Computed values

scandium indium chromium fluoride ScInCrF₆ in C2, (100) facet, 5.8 Å film | PBEsol+U | conduction band minimum below the vacuum level 2.3 eV
strontium copper oxide Sr₃Cu₂O₅ in Immm, (010) facet, 5.9 Å film | vdW-DF-cx | conduction band minimum below the vacuum level 3.0 eV
potassium tetrachloroferrate(III) in P2₁/c, (001) facet, 4.9 Å film | HSE06 | conduction band minimum below the vacuum level 4.6 eV
hafnium vanadium oxide HfVO₄ in Pmmm, (100) facet, 7.7 Å film | HSE06 (remark: doubtful) | conduction band minimum below the vacuum level 3.9 eV